DFT results

Formula, Case, Method, Partial atomic charge (Hirshfeld) on Rh in product 1 [e], d(F–H) of the new bond in the second product [Å], Mayer bond order (MBO) of the newly formed F–H bond in the second product, Hirshfeld charge of the fluorine atom in the second product [e]
gas-phase abstraction Rh(C2H4)2(acac) + F → Rh(CH3C(O)CHC(CH2)O)(C2H4)2 + HF, acac: acetylacetonate, ωB97X-D3(BJ), 0.36, 0.93, 0.97, -0.22